{"compound": "MgCdHF3", "space_group": "Cmcm", "system": "+1.5% biaxial strain in the (001) plane, other dimensions held", "method": "DFT (PBEsol)", "nearest-neighbor distance averaged over all atoms [Å]": 1.919, "minimum distance from H to its nearest neighbors [Å]": 1.796, "longest H bond length in the first coordination shell [Å]": 1.796}
{"compound": "HfTiSe4", "space_group": "P-3m1", "system": "+3% uniaxial strain along [11-20], other dimensions held", "method": "r2SCAN+D3(BJ)", "nearest-neighbor distance averaged over all atoms [Å]": 2.605, "minimum distance from Se to its nearest neighbors [Å]": 2.568, "longest Se bond length in the first coordination shell [Å]": 2.662}
{"compound": "monoclinic ordered GaP0.5As0.5", "space_group": "Cm", "system": "+3% uniaxial strain along [100], other dimensions held", "method": "DFT (PBEsol)", "nearest-neighbor distance averaged over all atoms [Å]": 2.398, "minimum distance from P to its nearest neighbors [Å]": 2.373, "longest P bond length in the first coordination shell [Å]": 2.430}
{"compound": "VMoS4", "system": "sheet", "method": "DFT (PBEsol)", "nearest-neighbor distance averaged over all atoms [Å]": 2.348, "height difference Δz between the highest and lowest atoms [Å]": 3.058, "a [Å]": 3.139, "length of lattice vector b [Å]": 5.450, "average nearest-neighbor distance at the 6-coordinate V site [Å]": 2.340}
{"compound": "orthorhombic PbCl2", "space_group": "Cmce", "system": "on the lattice of PbBr2", "method": "rev-vdW-DF2", "nearest-neighbor distance averaged over all atoms [Å]": 2.930, "average nearest-neighbor distance at the 3-coordinate Cl site [Å]": 2.939}
{"compound": "HfTi3Si4", "space_group": "Pm", "system": "+1.5% shear strain between [100] and [010]", "method": "r2SCAN meta-GGA", "nearest-neighbor distance averaged over all atoms [Å]": 2.489, "minimum distance from Hf to its nearest neighbors [Å]": 2.636, "longest Hf bond length in the first coordination shell [Å]": 2.867}
{"compound": "high quartz (SiO2)", "system": "+1.5% biaxial strain in the (10-10) plane, other dimensions held", "method": "DFT (PBEsol)", "nearest-neighbor distance averaged over all atoms [Å]": 1.628, "minimum distance from O to its nearest neighbors [Å]": 1.627, "longest O bond length in the first coordination shell [Å]": 1.630}
{"compound": "trigonal ordered Ge0.625Si0.375", "space_group": "P3m1", "system": "+3% biaxial strain in the (0001) plane, other dimensions held", "method": "DFT (PBE)", "nearest-neighbor distance averaged over all atoms [Å]": 2.473, "minimum distance from Ge to its nearest neighbors [Å]": 2.447, "longest Ge bond length in the first coordination shell [Å]": 2.514}
{"compound": "trigonal LaYO3", "space_group": "P3m1", "system": "+2.25% biaxial strain in the (10-10) plane, other dimensions held", "method": "DFT (PBE)", "nearest-neighbor distance averaged over all atoms [Å]": 2.350, "minimum distance from La to its nearest neighbors [Å]": 2.382, "longest La bond length in the first coordination shell [Å]": 2.688}
{"compound": "rhombohedral YCu3Te3", "space_group": "R-3", "system": "on the lattice of YCu3Se3", "method": "DFT (PBEsol)", "nearest-neighbor distance averaged over all atoms [Å]": 2.538, "average nearest-neighbor distance at the 4-coordinate Te site [Å]": 2.521}
{"compound": "InGa5N6", "space_group": "Cm", "system": "+4.5% biaxial strain in the (001) plane, other dimensions held", "method": "DFT (PBEsol)", "nearest-neighbor distance averaged over all atoms [Å]": 2.007, "minimum distance from N to its nearest neighbors [Å]": 1.977, "longest N bond length in the first coordination shell [Å]": 2.186}
{"compound": "Ga2SeS", "system": "sheet, +1% biaxial strain in its plane", "method": "DFT-LDA", "nearest-neighbor distance averaged over all atoms [Å]": 2.377, "height difference Δz between the highest and lowest atoms [Å]": 4.610, "minimum distance from Ga to its nearest neighbors [Å]": 2.343, "longest Ga bond length in the first coordination shell [Å]": 2.419}
{"compound": "monoclinic PtNiGeSi", "space_group": "P21/m", "system": "on the lattice of PtPdGeSi", "method": "DFT (PBEsol)", "nearest-neighbor distance averaged over all atoms [Å]": 2.410, "average nearest-neighbor distance at the 10-coordinate Ni site [Å]": 2.689}
{"compound": "monoclinic W2MoGe3Si3", "space_group": "Cm", "system": "+1.5% uniaxial strain along [001], other dimensions held", "method": "DFT (PBEsol)", "nearest-neighbor distance averaged over all atoms [Å]": 2.631, "minimum distance from W to its nearest neighbors [Å]": 2.628, "longest W bond length in the first coordination shell [Å]": 2.751}
{"compound": "monoclinic Hf2VC3", "space_group": "C2/m", "system": "+2% uniaxial strain along [010], other dimensions held", "method": "DFT (PBE)", "nearest-neighbor distance averaged over all atoms [Å]": 2.196, "minimum distance from V to its nearest neighbors [Å]": 2.116, "longest V bond length in the first coordination shell [Å]": 2.234}
{"compound": "trigonal ordered In0.5Al0.5P0.5Sb0.5", "space_group": "P3m1", "system": "+2.25% biaxial strain in the (11-20) plane, other dimensions held", "method": "DFT (PBEsol)", "nearest-neighbor distance averaged over all atoms [Å]": 2.526, "minimum distance from Sb to its nearest neighbors [Å]": 2.668, "longest Sb bond length in the first coordination shell [Å]": 2.875}
{"compound": "PdSe2O5", "space_group": "C2/c", "system": "+4.5% shear strain between [001] and [010]", "method": "rev-vdW-DF2", "nearest-neighbor distance averaged over all atoms [Å]": 1.774, "minimum distance from Se to its nearest neighbors [Å]": 1.715, "longest Se bond length in the first coordination shell [Å]": 1.825}
{"compound": "rhombohedral CuInTe2", "space_group": "R3m", "system": "+1.6% biaxial strain in the (0001) plane, other dimensions held", "method": "DFT (PBEsol)", "nearest-neighbor distance averaged over all atoms [Å]": 2.641, "minimum distance from Te to its nearest neighbors [Å]": 2.590, "longest Te bond length in the first coordination shell [Å]": 2.877}
{"compound": "monoclinic PdNiTe4", "space_group": "P2/m", "system": "+2.25% shear strain between [010] and [100]", "method": "PBE+D3(BJ)", "nearest-neighbor distance averaged over all atoms [Å]": 2.605, "minimum distance from Te to its nearest neighbors [Å]": 2.581, "longest Te bond length in the first coordination shell [Å]": 2.698}
{"compound": "MoFe2Al", "space_group": "Fm-3m", "system": "on the lattice of CrFe2Al", "method": "DFT (PBEsol)", "nearest-neighbor distance averaged over all atoms [Å]": 2.423, "average nearest-neighbor distance at the 8-coordinate Mo site [Å]": 2.423}
{"compound": "Fe2NCl", "space_group": "P3m1", "system": "on the lattice of Co2NCl", "method": "DFT (PBEsol)", "nearest-neighbor distance averaged over all atoms [Å]": 1.934, "average distance from the Fe site to its first coordination shell [Å]": 1.806}
{"compound": "cuprostibite (Cu2Sb)", "system": "-1.5% uniaxial strain along [110], other dimensions held", "method": "r2SCAN meta-GGA", "nearest-neighbor distance averaged over all atoms [Å]": 2.583, "minimum distance from Cu to its nearest neighbors [Å]": 2.558, "longest Cu bond length in the first coordination shell [Å]": 2.836}
{"compound": "MgNiZn", "space_group": "Imma", "system": "-2.25% uniaxial strain along [100], other dimensions held", "method": "DFT (PBEsol)", "nearest-neighbor distance averaged over all atoms [Å]": 2.542, "minimum distance from Zn to its nearest neighbors [Å]": 2.401, "longest Zn bond length in the first coordination shell [Å]": 2.431}
{"compound": "CaCo2O4", "space_group": "P-1", "system": "on the lattice of CaMn2O4", "method": "DFT (PBE)", "nearest-neighbor distance averaged over all atoms [Å]": 1.927, "average nearest-neighbor distance at the 4-coordinate Co site [Å]": 1.867}